Simulation summary

Crystal; Space group; Case; Functional; Remark; Result
silicon carbodiimide nitride; Aea2, No. 41; Ti_C; HSE06; "less sure for a partly filled d or f shell; a charge may not be stable; the carriers may be the host's own; the host's gap may be too narrow; this method missed its lab check"; "(2+/1+) level relative to the valence band maximum 0.10 eV; (2+/1+) level's depth below the conduction band minimum 5.68 eV; (3−/4−) level relative to the valence band maximum 5.70 eV; (3−/4−) level's depth below the conduction band minimum 0.08 eV"
β-silicon nitride; P6₃/m, No. 176; Os_Si, charge +2, spin 1, about Cs symmetry, nucleus: N with 2 Si at 1.76 to 1.79 Å and 1 Os at 1.86 Å, 1.86 Å from the atom with the most spin, mean of 2 alike; r²SCAN on HSE06 geometries; "the ground state is unsure; the sign means little, as η is near 1"; quadrupolar coupling constant CQ for nitrogen-14 -1.75 MHz
reaction Ni(acac)2* → Ni(CH3C(O)CHC(CH2)O)(acac)* + H* on Ni/Si-terminated NiSi(111) precovered with 3.9 I per nm²; -; 1.54 nm² cell, acac: acetylacetonate; harmonic transition-state theory on optB88-vdW//rev-vdW-DF2; "the same calculation in rev-vdW-DF2 missed its lab check on clean surfaces' barriers; may be too fast, as any rise to the separated fragments isn't counted"; "log10 of the rate constant of the forward reaction in s⁻¹ at 200 °C -1.6; log10 of the rate constant of the forward reaction in s⁻¹ at 300 °C 1.1; log10 of the rate constant of the forward reaction in s⁻¹ at 400 °C 3.0; log10 γ (reaction probability per gas-phase collision with the surface, no blocking by the layer, 300 °C) -1.2"
Mo(CO)6 adsorbed on Mo(321) precovered with 10.8 H per nm²; -; 1.67 nm² cell; optB88-vdW//rev-vdW-DF2; "the same calculation in rev-vdW-DF2 missed its lab check on clean surfaces; it may split as it lands"; ΔE_ads (negative for stable adsorption) -3.09 eV
TiAlN₂; I4₁/amd, No. 141; B at a vacancy trap on the Ti sublattice, 3-fold N-coordinated B, single Al-on-Ti antisite, vacancy formation counted, reference states α-rhombohedral B and elemental Ti; RPBE on rescaled r²SCAN geometries; not checked against measurements; heat of solution without zero-point correction 3.55 eV
w-aluminum nitride; -; nearest-neighbor Vac_Al–Be_Al pair, charge -1, spin 3/2, about Cs symmetry, nucleus: Al with 4 N at 1.87 to 1.89 Å, 5.02 Å from the atom with the most spin; r²SCAN on HSE06 geometries; "a state with opposed spins is lower; the ground state is unsure; the isotropic part lacks core polarization"; "isotropic hyperfine parameter a for ²⁷Al -8.42 MHz; ²⁷Al anisotropic hyperfine constant b (A∥ = a + 2b) 0.38 MHz"
freestanding 6-cation-layer (2̄01) slab cleaved from bulk C2/m β-Ga₂O₃; -; p(2×1), 2 peroxide-forming O adatoms on each face per 45 Å² cell, hkl on a = 12.2, b = 3.0, c = 5.8 Å; r²SCAN+rVV10; "not checked against measurements; the k-mesh can miss a band edge"; "average ionization potential of the two surfaces 7.28 eV; depth of the conduction band minimum below the vacuum level, averaged over both faces 6.75 eV; computed band gap Eg (counting any surface states) 0.54 eV"
AlCl₃/RuAl(100) (Al termination, PF₃ precoverage 1.9 nm⁻²); -; A = 1.07 nm²; RPBE//rev-vdW-DF2; the same calculation in rev-vdW-DF2 missed its lab check on clean surfaces; "ΔE_ads (negative for stable adsorption) -1.40 eV; shift in adsorption energy vs. the clean surface (positive if weaker) 0.28 eV"
the reaction SiHCl3* → SiHCl2* + Cl* on Si-terminated C54-TiSi2(111) precovered with 10.3 Cl per nm²; -; 1.36 nm² cell; rev-vdW-DF2; "the layer has a lower arrangement that the search missed; the surface itself rearranges; counts from the reactant's rearranged layer; the top may be too high, as its layer is in a higher form than the reactant's; may include a further rebuilding of the surface"; "TS Si···Cl distance (bond cleavage) 2.40 Å; magnitude of the TS imaginary frequency with the slab atoms held fixed 126 cm-1; total net Bader charge of the adsorbed species in the TS geometry -0.28 e; E_ZPE(TS) − E_ZPE(IS) -0.02 eV"
amorphous-phase As₂Se₃; -; reaction As-As + HCl → As-Cl + H-As of one molecule with one As-As bond, at one 2.53 Å bond picked for a low product, with the attacked As bonded to 2 Se and 1 As, and the leaving As to 1 Se and 2 As at angles of 85° and 95° to the bond, in the product; r²SCAN+rVV10; a learned potential made the glass; "partial charge of the attacked arsenic from Bader analysis 0.78 e; Bader charge of the leaving arsenic 0.44 e; Bader charge on the Cl atom of the molecule -0.50 e; Bader charge on the transferred H atom -0.21 e"
an O vacancy near the interface of amorphous La2O3 on amorphous HfO2; -; 0.5 Å into the amorphous La2O3 from interface 1, total charge +2, reaction: among the atoms of H in the O vacancy + H on a nearby anion, a step that breaks La-O, La-O, La-O, La-O, La-H, Hf-O, Hf-H and O-H and forms La-H, La-O, La-O, La-O, La-H, La-H, O-H, Hf-O and Hf-H; r²SCAN + transition-state theory with a kT/h prefactor; "one path at one site in one model; a more direct path may be much lower; may include a change elsewhere in the stack; the reactants have a lower arrangement; not checked against measurements"; "decadic logarithm of the forward rate constant in 1/s, corrected for zero-point energy, at 125 °C 3.3; decadic logarithm of the forward rate constant in 1/s, corrected for zero-point energy, at 400 °C 7.5"
wurtzite GaN; P63mc; Be on Ga's site next to a vacancy of Ga, net spin 3 μB at charge -1 and 2 μB at charge -2, in a metastable form at charge -2; HISS; "the spin is unsure; such values missed their lab check"; "emission FWHM at 0 K for electron capture in charge state -1 0.44 eV; PL FWHM (0 K, hole capture, initial charge -2) 0.42 eV"
magnesium oxide; Fm3̄m, No. 225; nearest-neighbor Na_Mg–N_O pair, charge -1, spin 1/2, about C4v symmetry, nucleus: Mg with 5 O at 2.09 to 2.14 Å and 1 N at 2.12 Å, 2.12 Å from the atom with the most spin, mean of 4 alike; HSE06; -; "CQ(²⁵Mg) -5.42 MHz; asymmetry parameter η 0.27; N↑ − N↓ in the atom's Voronoi cell -0.002 electrons; integrated s spin density inside the atomic PAW sphere -0.002 electrons; p-orbital spin population in the atom's PAW sphere -0.002 electrons"
gaseous MnCp(CO)2(OH2); -; name: aquadicarbonyl(cyclopentadienyl)manganese; binary-encounter-Bethe (BEB) theory on Hartree-Fock orbitals with an ωB97M-V threshold; not checked against measurements; "maximum total EI cross section 21.8 Å²; E(σ_max) for electron-impact ionization 88 eV"
alpha-quartz silica; P3₂21, No. 154; nearest-neighbor Ge_Si–C_Si pair, spin magnetic moments of 0 and 1 μB in charge states 0 and -1, respectively; r²SCAN; "one charge is never the lowest (negative U); this method missed its lab check"; "(0/1−) level relative to the valence band maximum 5.68 eV; (0/1−) level's depth below the conduction band minimum 0.93 eV"
bare Pt(111); -; ordered monolayer of the amine C4H11N (R-NH2 → RNH2*, R = butyl), 3.75 molecules per nm², 1 per cell; rev-vdW-DF2; "this kind of calculation missed its lab check; such changes were mostly too negative"; coating-induced work function change -3.16 eV